Computed values

indium phosphide in F4̄3m, No. 216, constant hydrostatic P = −2 GPa, tension ∥ [100], other σij relaxed, σ and ε referenced to the state under P alone by r²SCAN → d(In–P) of the most stretched bond at tensile strain ε = 27.5% 2.762 Å, d(In–P) of the most stretched bond at tensile strain ε = 30% 2.784 Å, d(In–P) of the most stretched bond at tensile strain ε = 32.5% 2.806 Å, d(In–P) of the most stretched bond at tensile strain ε = 35% 2.826 Å, d(In–P) of the most stretched bond at tensile strain ε = 37.5% 2.846 Å, d(In–P) of the most stretched bond at tensile strain ε = 40% 2.863 Å